Computed values

We ran DFT-r2SCAN on the complex formed by the carbon self-interstitial and the hydrogen interstitial in diamond (carbon) (charge 0, Cs symmetry, local vibrational mode: the 5th highest of 7, mostly of atoms other than the defect's H and C) and found that its squared amplitude of the mode's normalized mass-weighted eigenvector on one C atom 1.31 Å from the defect's C is 0.48, its mode kinetic energy fraction on the larger contributor of 2 nearby C atoms is 0.26, its fractional contribution of a nearby carbon atom to the kinetic energy of the mode (lesser of 2 such contributions) is 0.16 and its proportion of the vibrational mode's kinetic energy localised on the hydrogen of the defect is 0.06. We ran DFT-r2SCAN on Al on Y's site next to Ge on Y's site in cubic Y2O3 (Ia-3) (charge -1, C1 symmetry, local vibrational mode: the 2nd highest of 3 found about its light atoms, mainly a stretch of O-Al) and found that its normalized kinetic energy distribution (KED) weight in the mode for a neighboring O atom 1.82 Å away from the defect's Al is 0.50, its proportion of the vibrational mode's kinetic energy localised on the aluminum of the defect is 0.14 and its squared amplitude of the normalized mass-weighted eigenvector on an O atom close to the defect is 0.07. We ran DFT-r2SCAN on In on Zn's site next to Na on Zn's site in wurtzite ZnO (P63mc) (charge 0, Cs symmetry, local vibrational mode: the only one, in a phonon gap) and found that its proportion of the vibrational mode's kinetic energy localised on the sodium of the defect is 0.30, its fraction of the mode's kinetic energy on a nearby Zn atom (largest contribution among 5 such atoms) is 0.10, its fraction of the mode's kinetic energy on a nearby Zn atom (2nd largest contribution among 5 such atoms) is 0.09, its normalised kinetic energy distribution (KED) weight of the Zn atom contributing 3rd most to the mode out of 5 nearby is 0.08, its fractional contribution of a nearby zinc atom to the kinetic energy of the mode (4th highest of 5 such contributions) is 0.07 and its fractional contribution of a nearby zinc atom to the kinetic energy of the mode (5th highest of 5 such contributions) is 0.07. When B on Ga's site next to Mn on Ga's site in wurtzite GaN (P63mc) (charge 0, C1 symmetry, local vibrational mode: the 7th highest of 9, in a phonon gap) is calculated with DFT-r2SCAN, the normalized kinetic energy distribution (KED) weight in the mode for a neighboring N atom 1.62 Å away from the defect's B is 0.06 and the squared amplitude of the normalized mass-weighted eigenvector on a Mn atom close to the defect is 0.04. We ran DFT-r2SCAN on N on O's site next to Si on Hf's site in HfSiO4 (I41/amd) (charge 0, Cs symmetry, local vibrational mode: the 3rd highest of 3, mostly of atoms other than the defect's Si and N, in a phonon gap) (remark: may depend on the cell's size and k-points; may lie within the host's longitudinal optical band) and found that its mode kinetic energy fraction on O at 1.81 Å from the defect Si atom (higher value of 2 such neighbors) is 0.03 and its fractional contribution to the mode's kinetic energy from the smaller contributor of 2 oxygen atoms 1.81 Å from the defect's silicon is 0.03. When the complex formed by a beryllium dopant on an indium site and an oxygen dopant on a phosphorus site in indium phosphide (InP) (charge +2, Cs symmetry, local vibrational mode: the 8th highest of 8 found about its light atoms, in a phonon gap) is calculated with DFT-r2SCAN, the fraction of the mode's kinetic energy on a P atom 2.16 Å from the defect's Be atom (smaller fraction of 2 such atoms) is 0.06. When the complex formed by a carbon-on-silicon antisite and a nitrogen dopant on a carbon site in 3C-silicon carbide (F-43m, #216) (3C polytype, charge 0, C3v symmetry, local vibrational mode: the only one, mostly of atoms other than the defect's C and N, 2-fold degenerate, in a phonon gap) is calculated with DFT-r2SCAN, the E$_{kin}$(atom)/E$_{kin}$(mode) for C at 1.57 Å from the defect's C (higher ratio of 2 such atoms) is 0.22, the fractional contribution to the mode kinetic energy from the lesser contributor of 2 carbon atoms 1.57 Å from the defect's carbon is 0.19 and the squared amplitude of the mode's normalized mass-weighted eigenvector on one C atom 1.58 Å from the defect's C is 0.15. When the complex formed by a zirconium dopant on a lanthanum site and the hydrogen interstitial in A-type lanthanum oxide (charge +2, C1 symmetry, local vibrational mode: the highest of 3 found about its light atoms, mainly a stretch of O-H) is calculated with DFT-r2SCAN (remark: the structure may be metastable in r2SCAN; further local modes may be missing), the proportion of the vibrational mode's kinetic energy localised on the hydrogen of the defect is 0.94, the normalized kinetic energy distribution (KED) weight in the mode for a neighboring O atom 0.99 Å away from the defect's H is 0.06 and the polar angle θ of the displacement relative to c (defect H) is 51 °.